compound; space group; case; method; remark; result
tetragonal Mg3ScPt12; No. 123; v_Pt⁰ (site 3 of 5), 32-site supercell; PBEsol; -; DOS near EF (about ±0.4 eV) 0.754 states/eV per atom
monoclinic CsTl2NbTe3Se; No. 8; -; r2SCAN; -; "reciprocal of the direction-averaged inverse hole effective mass 0.536 m₀; energy relative to the composition-weighted average of CsTl2NbTe4 and CsTl2NbSe4 in their I-42m forms -2.446 meV atom⁻¹"
rhombohedral Ca3CoRhO6; No. 167; Sb_Rh, site fraction 1/4; r2SCAN; -; "cell spin magnetic moment 14 μB; maximum spin magnetic moment on a single atom 2.807 μB"
triclinic Bi2CN17; No. 1; middle pair; r2SCAN+D3(BJ); -; "cell spin magnetic moment 2 μB; maximum spin magnetic moment on a single atom 0.393 μB"
PdNi2Sn4; R-3m; neutral Sn interstitial, 28-atom cell; BEEF-vdW; -; DOS near EF (about ±0.4 eV) 0.365 states/eV per atom
(10-10) rhombohedral PbSnSSe surface; No. 166; 4.8 Å thick film; HSE06; doubtful: it includes the strain energy of another functional's geometry; surface formation energy 0.2 J/m²
(1 1 0) orthorhombic GaAl2P3 surface; No. 20; 10.4 Å thick film; LDA; -; conduction band minimum below the vacuum level 4.9 eV
ZrBi; P4/nmm; (101) surface, 13.4 Å film; HSE06; -; workfunction 3.4 eV
triclinic Mg4TeSeS10; No. 2; -; r2SCAN; doubtful: the cell and its end members may not have kept one structure; energy relative to the composition-weighted average of Mg2TeS5 and Mg2SeS5 in their C2/c forms -1.526 meV atom⁻¹
Sc4BiTeSe2; I-4m2; -; PET-OMat-S (machine-learned potential); -; compression modulus 68 GPa
monoclinic Cd3Sn4HgTe8; No. 12; In_Sn (site 1 of 2), site fraction 1/8; PET-OMAD-S (machine-learned potential); -; ΔE_sub 0.0 eV
(1 0 0) tetragonal Co4Ni5 surface; No. 139; 7.4 Å thick film; r2SCAN+rVV10; -; total magnetic moment per atom 1.3 μB/atom